Calculated properties

According to r2SCAN meta-GGA, Zn₃PdLa₄ (space group P4/mmm) has a real part ε1 of the complex permittivity for 633 nm light of -4.3 and an Im(ε) at 633 nm of 18.

According to r2SCAN+rVV10, C₁₆H₁₆N₆O₈ (space group C2) has an electron effective mass me* at 2° from the (001) normal of 0.95 m0, an electron effective mass me* at 2° from a of 4.2 m0 and an electron effective mass along the b axis of 4.5 m0.

According to r2SCAN+rVV10, C7H5AgN2 (space group P21/c) has a Vzz(Ag) of -26.6 ×10²¹ V/m² and an Ag-site field-gradient asymmetry parameter of 0.06.

At the r2SCAN+U level, RbCr3F9 (space group P6/mmm) shows a Fermi-level density of states of 0.10 per eV per atom.